{"compound": "dissociation of adsorbed C2H2 into adsorbed CHC and H on the Al/Co-terminated CoAl(110) surface", "method": "r2SCAN+rVV10//rev-vdW-DF2", "remark": "the same calculation in rev-vdW-DF2 missed its lab check; the slab's lower magnetic state isn't used", "activation barrier from the adsorbed reactant [eV]": 1.26, "energy of the transition state relative to the gas-phase reactant [eV]": -2.22}
{"compound": "loss of one H atom from adsorbed CH3CH to the Mo(111) surface, leaving CH2CH* and H*", "method": "optB88-vdW//rev-vdW-DF2", "remark": "the same calculation in rev-vdW-DF2 missed its lab check", "activation barrier from the adsorbed reactant [eV]": 0.29}